Compound  Case  Theory  Remark  Result
Al2MgO4 spinel  point defect N_{O}  r²SCAN with HSE06 band edges  the host's gap may be too narrow; this method missed its lab check  transition level above valence band (+2/+1) 1.11 eV; transition level below conduction band (+2/+1) 6.07 eV; transition level above valence band (+1/0) 1.64 eV; transition level below conduction band (+1/0) 5.54 eV; transition level above valence band (0/-1) 2.90 eV; transition level below conduction band (0/-1) 4.29 eV
B substituting for S in free-standing monolayer 1T-HfS2  -  rev-vdW-DF2  a shallow level, mostly set by the cell's size; depends on the cell's size; such values missed their lab check  transition level above valence band (+1/0) 0.98 eV; transition level below conduction band (+1/0) 0.24 eV; transition level relative to the vacuum level (+1/0) -5.54 eV